Simulation summary

| Formula | Case | Functional | Ratio of the Eckart tunneling-corrected to the uncorrected rate constant for the highest TS at 100 °C | Ratio of the Eckart tunneling-corrected to the uncorrected rate constant for the highest TS at 200 °C | Ratio of the Eckart tunneling-corrected to the uncorrected rate constant for the highest TS at 300 °C | Ratio of the Eckart tunneling-corrected to the uncorrected rate constant for the highest TS at 400 °C |
|---|---|---|---|---|---|---|
| gas-phase reaction Ti(OH)3I + H2O → Ti(OH)4 + HI | - | ωB97M-V//ωB97X-D3(BJ) | 1 | 1 | 1 | 1 |
| silyl-transfer reaction MoF5 + SiHCl3 → Mo(SiCl3)F4 + HF in the gas phase | - | ωB97M-V//ωB97X-D3(BJ) (ωB97X-V for some structures) | 2 | 1.5 | 1.3 | 1.2 |
| the gas-phase protolysis WOF4 + PH3 → WO(PH2)F3 + HF | - | ωB97M-V//ωB97X-D3(BJ) | 2 | 1.6 | 1.4 | 1.2 |
| gas-phase abstraction Sc(Me-amd)3 + H → Sc(CH3NC(CH3)NCH2)(Me-amd)2 + H2 | Me-amd: N,N'-dimethylacetamidinate | ωB97M-V//ωB97X-D3(BJ) | 1.5 | 1.3 | 1.2 | 1.1 |
| the gas-phase protolysis WH2Cp2 + CH3CH(CH3)OH → WH(CH3CH(CH3)O)Cp2 + H2 | - | ωB97M-V//ωB97X-D3(BJ) | 4.4 | 2.2 | 1.7 | 1.4 |
| vapor-phase protolysis MoO2I2 + (CH3)2NNH2 -> MoO2(CH3N(CH3)NH)I + HI | - | ωB97M-V//ωB97X-D3(BJ) | 1 | 1 | 1 | 1 |
| gas-phase reaction of Rh(hfac)(CO) with CH3OH to give RhH(CH3O)(hfac)(CO) | hfac: hexafluoroacetylacetonate | ωB97M-V//ωB97X-D3(BJ) | 2 | 1.5 | 1.4 | 1.3 |
| vapor-phase ligand metathesis of GeH2Cl2 with SiH4 giving GeH3Cl and SiH3Cl | - | ωB97M-V//ωB97X-D3(BJ) | 1 | 1 | 1 | 1 |